First-principles data

ZrSn3S6Se2 (R-3m); PET-MAD-S 1.6 (machine-learned potential); C44: 24.28 GPa; Voigt-Reuss-Hill Poisson ratio ν_VRH: 0.251; longitudinal sound velocity vl (polycrystalline): 4.134 km s⁻¹; polycrystalline transverse sound velocity: 2.385 km s⁻¹; Debye temperature ΘD from the average sound velocity: 270.7 K